DFT results

According to PBEsol on HSE06 geometries, a vacant Ti site in anatase (TiO2) (charge -1, spin 1/2, about Cs symmetry, nucleus: Ti with 6 O at 1.80 to 2.23 Å, 3.18 Å from the atom with the most spin) (remark: this charge is never the stable one; the state is in doubt) has a ⁴⁷Ti Fermi contact term a_iso of 1.03 MHz, a dipolar hyperfine constant T for ⁴⁷Ti (A∥ = a_iso + 2T) of -0.04 MHz, an e²qQ/h of ⁴⁷Ti of 30.9 MHz and a spin density integrated over the atom's Voronoi cell of -0.004 electrons.